First-principles data

r²SCAN predicts that a Pt-on-Si substitution (10-fold site) in Ta₅Si₃ (pentatantalum trisilicide) (Fmmm, No. 69) (1 in 12) (remark: doubtful) has a substitution energy of 0.16 eV. GAM predicts that an Al-on-Ga substitution in Zr₆AuGa (Pm3̄, No. 200) (1 in 4) (remark: doubtful: it includes the strain energy of another functional's geometry) has a substitution energy of 0.39 eV. LDA predicts that a Sb-on-Pb substitution (site 3 of 4) in Pb₄SeTe₃ (Pm, No. 6) (1 in 16) has a substitution energy of 1.13 eV. r²SCAN gives a Si-on-In substitution (site 2 of 2) in ScIn₂GaN₄ (R3m, No. 160) (1 in 8) (remark: doubtful) a substitution energy of 0.40 eV. PBEsol gives a Sc-on-Zr substitution in Zr₂Co (I4/mcm, No. 140) (1 in 16) a substitution energy of 0.14 eV. r²SCAN predicts that I substituting for S (site 5 of 7) in Cd2Zn5S7 (R3m) (1 in 21) has a substitution energy of 2.61 eV. PET-OMat-S+D3(BJ) (machine-learned potential) gives a P-on-Ru substitution in RuAl₂ (Fddd, No. 70) (1 in 8) a substitution energy of 3.43 eV. r²SCAN gives P substituting for N (site 2 of 2) in Hf4InN3 (P63/mmc) (1 in 18) (remark: doubtful) a substitution energy of 2.64 eV. r2SCAN+rVV10 predicts that a Ni-on-Cu substitution in YCuOSe (P4/nmm, No. 129) (1 in 8) has a substitution energy of 0.64 eV. PBEsol predicts that a Na-on-Cd substitution (site 3 of 3) in CuCd₆InO₈ (P4̄2m, No. 111) (1 in 12) has a substitution energy of -0.49 eV. r2SCAN+SOC gives a Bi-on-Pd substitution in CsCl-type PdCu (1 in 16) (remark: doubtful: it includes the strain energy of another functional's geometry) a substitution energy of 0.56 eV. WC gives an Au-on-Pd substitution (12-fold site) in Pd₇SnP₂ (Fmmm, No. 69) (1 in 21) (remark: doubtful: it includes the strain energy of another functional's geometry) a substitution energy of 0.86 eV.